## a Ge dangling bond (backed by two O and one Ge) with B in place of the Ge near the interface of GeO2 on Ge(001) (model 2), 1.2 Å into the amorphous GeO2 from interface 1
DFT (r2SCAN) results
remark: one site in one model; one charge is only metastable; a nearby site is lower; a lower state of another sort isn't counted; the same calculation in HSE06 missed its lab check
transition level above valence band of Ge (+2/+1): -0.53 eV
transition level above valence band of Ge (+2/0): -0.90 eV
transition level above valence band of Ge (+1/0): -1.28 eV

## H interstitial close to the Ge(001)/HfO2 interface, 0.2 Å into the amorphous HfO2 from interface 1, the upper (001) face of Ge against HfO2, bonded to 1 O at charge +1, bonded to 1 O at charge -1
HISS results
remark: one site in one model; includes a wider rearrangement of the stack; the H stays a proton, with its electrons on the stack's own atoms; its depth differs with its charge; the same calculation in HSE06 missed its lab check
transition level above valence band of Ge (+1/-1): 0.87 eV

## O vacancy near the Al2O3-on-Ge(001) interface after F addition to the defect, 0.4 Å into the amorphous Al2O3 from interface 1, the upper (001) face of Ge against Al2O3
DFT (r2SCAN) results
remark: one site in one model; one charge is only metastable; includes a wider rearrangement of the stack; the same calculation in HSE06 missed its lab check
transition level above valence band of Ge (-2/-3): 0.53 eV